Computed values

a free-standing (110) film of 2 cation layers cut from tetragonal (P42/nmc) ZrO2, indexed on a 3.6 × 3.6 × 5.2 Å cell, in-plane lattice relaxed, with areas as cut, bare | PBEsol on r2SCAN+rVV10 geometries (remark: not checked against measurements) | energy of the crystal that it was cut from relative to the bulk monoclinic (P21/c) phase 78.7 meV per cation